crystal  system  method  remark  result
WS2 monolayer  one impact of a neutral 25 eV Ar atom, normal incidence, impact line 1.08 Å from a top S atom and 1.12 Å from a W atom 1.6 Å below the top, slab at 0 K  r2SCAN molecular dynamics  one trajectory, not a mean  residual kinetic energy of the retained atoms when the run ends at 702 fs 5.62 eV; increase in potential energy at the end of the 702 fs run 9.83 eV; energy dissipated by the damping representing the surrounding solid by the end of the 702 fs run 4.53 eV
a Ge dangling bond (backed by three O) near the interface of GeO2 on Ge(111)  5.9 Å into the amorphous GeO2 from interface 2  HSE06  one site in one model; its depth differs with its charge; this method missed its lab check; includes rebonding  ΔQ (+1/0) 14.1 amu^½ Å
Al on Hf's site near the interface of amorphous HfO2 on amorphous InGaZn4O7  1.0 Å into the amorphous HfO2 from interface 1, at a site bonded to 5 O  r2SCAN  one site in one model; a metastable level in HSE06; the glass itself may hold the carrier; involves a charge at which the stack's own anions bond to each other; not converged with the cell's size; the same calculation in HSE06 missed its lab check  defect level (+1/0) above E_V of a-InGaZn4O7 0.62 eV
W(CH2)(CH3)5* dissociation into W(CH3)5* and CH2* on W(110)  -  optB88-vdW//rev-vdW-DF2  this method puts whole depositions too far uphill  reaction energy E_rxn, non-interacting separate adsorbates -1.44 eV
aqueous oxidation of the Si-Si bond of SiH3-SiH3 (a cluster model of silicon) by H2O2 with HCl  3 more explicit waters, c(etchant) = 1 mol/L, etchant preassembled, oxidation in multiple steps  PBE0-D3(BJ)/SMD//B3LYP-D4  this method missed its lab check  free energy of the pre-reaction complex with respect to the isolated reactants at 25 °C 31.9 kJ/mol; G(adduct intermediate) − G(separated reactants) at 25 °C 134.2 kJ/mol; ΔG_PC relative to isolated reactants (T = 25 °C) -454.5 kJ/mol
Ge(001)–Al2O3 interface  O atom (bonded to 2 Al at 1.87 to 1.90 Å and 1 Ge at 1.91 Å; 3.4 Å from the defect's centre; 1.3 Å into the amorphous Al2O3 from the interface) at a Ge dangling bond (backed by three Ge) with N in place of the Ge (charge -1; spin moment 1 μB; 1.1 Å into the Ge from the interface) in a stack  HSE06 ΔSCF  atoms' shifts narrowly missed their lab check; one small model of the interface; the mean of any spin-split line  XPS binding-energy shift of O 1s from the same atom's defect-free value -0.48 eV
the (11-21)[1-100] symmetric tilt grain boundary in hcp Ti  pulled along its normal at 0 K with the lateral lattice held, 36-site bicrystal 5.1 Å across at its narrowest with boundaries 13 Å apart, 450 eV cutoff, strain counted from the clean bicrystal's length, tension positive  PBEsol  a lower structure of the boundary may exist; the cell's two boundaries interact  normal stress at 18% elongation 16.5 GPa; normal stress at 21% elongation 17.5 GPa; normal stress at 24% elongation 18.3 GPa; normal stress at 27% elongation 19.0 GPa; normal stress at 27.75% elongation 17.7 GPa; normal stress at 28.5% elongation 17.9 GPa
hafnon (hafnium(IV) silicate)  bismuth incorporated on the silicon sublattice (Bi_Si)  DD-RSH-CAM  -  d_min(Bi–O), q = +1 1.90 Å; distance of the Bi atom from the lattice site, charge +1 0.02 Å; d_min(Bi–O), q = 0 1.99 Å; distance of the Bi atom from the lattice site, charge 0 0.43 Å; d_min(Bi–O), q = -1 2.06 Å; distance of the Bi atom from the lattice site, charge -1 0.56 Å